DFT results

fluorine substituting for oxygen in amorphous InGaZnO$_{4}$ generated with a cooling rate of 3 K/ps, at an O site with original Ga–O bond lengths of 1.89, 1.89 and 1.92 Å; HSE06 (relaxed in HSE06) (remark: a learned potential made the glass; not checked against measurements; one site in one model; includes a lasting rearrangement of the glass); (+/-) charge transition level below the CBM: -0.62 eV